Computed values

We ran r2SCAN meta-GGA on Ni2Be3Si (space group R-3m) and found that its D_calc is 4.98 g/cm^3, its cohesive energy of the solid is 4.58 eV per atom and its total density of states (TDOS) at EF is 0.335 per eV per atom.

When rhombohedral RhKTe2 (space group R-3m) is calculated with r2SCAN+rVV10, the D_calc is 5.96 g/cm^3, the energy relative to competing phases is 16 meV per atom and the cohesive energy of the solid is 3.64 eV per atom.

We ran r2SCAN meta-GGA on orthorhombic CaLiN (space group Pca21) and found that its D_calc is 2.38 g/cm^3, its energy relative to competing phases is 45 meV per atom and its cohesive energy of the solid is 3.55 eV per atom.

We ran r2SCAN meta-GGA on YMgO2F (space group R3m) and found that its D_calc is 4.21 g/cm^3, its energy relative to competing phases is 132 meV per atom and its cohesive energy of the solid is 6.06 eV per atom.

We ran vdW-DF-cx on CuGa4 (space group I4/mmm) and found that its D_calc is 6.75 g/cm^3, its energy relative to competing phases is 29 meV per atom and its total density of states (TDOS) at EF is 0.33 per eV per atom.

When monoclinic ordered Cs2TeSe1.5S0.5 (space group Pm) is calculated with r2SCAN+rVV10, the D_calc is 4.69 g/cm^3, the energy relative to competing phases is 11 meV per atom and the cohesive energy of the solid is 2.96 eV per atom.

We ran r2SCAN meta-GGA on orthorhombic PbSrBa (space group Pnma) and found that its D_calc is 5.64 g/cm^3, its energy relative to competing phases is -21 meV per atom and its cohesive energy of the solid is 2.97 eV per atom.

We ran r2SCAN meta-GGA on tetragonal Al3Os2MnGe2 (space group P4/mmm) and found that its D_calc is 9.96 g/cm^3, its energy relative to competing phases is 96 meV per atom, its cohesive energy of the solid is 5.06 eV per atom and its total density of states (TDOS) at EF is 0.21 per eV per atom.

We ran DFT (PBEsol) on Y4CON2 (space group R-3m) and found that its D_calc is 5.81 g/cm^3, its energy relative to competing phases is 65 meV per atom and its total density of states (TDOS) at EF is 0.25 per eV per atom.

When rhombohedral Pt3Mg2O8 (space group R-3m) is calculated with r2SCAN meta-GGA, the D_calc is 8.29 g/cm^3, the energy relative to competing phases is 27 meV per atom and the cohesive energy of the solid is 4.67 eV per atom.

When IrZnGa2 (space group P42/mnm) is calculated with r2SCAN meta-GGA, the D_calc is 9.40 g/cm^3, the energy relative to competing phases is -37 meV per atom, the cohesive energy of the solid is 4.00 eV per atom and the total density of states (TDOS) at EF is 0.06 per eV per atom.

When trigonal V6PtHgBa10O24 (space group P3m1) is calculated with r2SCAN+U, the D_calc is 5.65 g/cm^3 and the energy relative to competing phases is 69 meV per atom.

When orthorhombic KBa2CoO6 (space group Ibam) is calculated with r2SCAN+U, the D_calc is 4.68 g/cm^3.

We ran r2SCAN+U on Ba3CrO5 (space group P4/ncc) and found that its D_calc is 5.77 g/cm^3 and its energy relative to competing phases is -10 meV per atom.

When pyrochlore dysprosium stannate is calculated with r2SCAN meta-GGA, the D_calc is 8.00 g/cm^3 and the energy relative to competing phases is -71 meV per atom.

We ran r2SCAN meta-GGA on tetragonal Zn3BaS4 (space group I-42m) and found that its D_calc is 4.29 g/cm^3, its energy relative to competing phases is 168 meV per atom and its cohesive energy of the solid is 3.46 eV per atom.